With r²SCAN, we obtain for Dy4O5S (No. 164) (remark: 4f moments left out) a net moment of 0.0 μB/atom.
Calculations on ScGeTe3 (P21/m) with r²SCAN+rVV10 yield a net moment of 0.0 μB/atom.
With r²SCAN+rVV10, we obtain for Mg3In2Cl8 (P-3m1) a net moment of 0.0 μB/atom.
Calculations on PrCu16Zn7AlGe7S32 (No. 8) with B3LYP (remark: 4f moments left out) yield a net moment of 0.0 μB/atom.